Simulation summary

| Crystal | Symmetry | Theory | Result |
|---|---|---|---|
| iron protactinium oxide Fe2PaO4 | C2/m, No. 12 | r2SCAN+U | net spin moment 1.00 μB per atom |
| potassium nickel scandium chloride KNiScCl6 | P312, No. 149 | r2SCAN+U+rVV10 | computed VBM–CBM gap 3.52 eV |
| Ba2CaCoV2F14 | C2/c | r2SCAN+U | hull distance 0.0 meV/atom; theoretical density 4.51 g/cc |
| LaNbO3(TeO3) | P-1 | r2SCAN | ⟨V_Bader⟩(La) 18.1 Å^3; ⟨V_Bader⟩(Nb) 9.6 Å^3; ⟨V_Bader⟩(Te) 17.4 Å^3; ⟨V_Bader⟩(O) 14.3 Å^3 |
| bismuth manganese indium selenide BiMnIn2Se6 | C2/c, No. 15 | r2SCAN+rVV10 | ⟨V_Bader⟩(Bi) 23.8 Å^3; ⟨V_Bader⟩(Mn) 11.6 Å^3; ⟨V_Bader⟩(In) 21.3 Å^3; ⟨V_Bader⟩(Se) 32.2 Å^3 |
| Ti5Co2 | C2/c | r2SCAN | Ti 3d electron count per atom (filled states) 2.9; band center ε_3d − E_F of occupied Ti states -1.72 eV; Co 3d electron count per atom (filled states) 7.9; band center ε_3d − E_F of occupied Co states -2.24 eV |
| Cs3Sb2I6Br3 | P-3m1, No. 164 | r2SCAN+rVV10 | ⟨V_Bader⟩(Cs) 41.8 Å^3; ⟨V_Bader⟩(Sb) 21.9 Å^3; ⟨V_Bader⟩(I) 49.8 Å^3; ⟨V_Bader⟩(Br) 40.4 Å^3 |
| ScNbO4 | C2/c | r2SCAN shifted to the HSE06 gap | index of refraction along b at a wavelength of 589 nm 2.18; refractive index at 589 nm in a direction 55° from the a axis 2.27; refractive index n for 589 nm light polarised at 12° to the c axis 2.34 |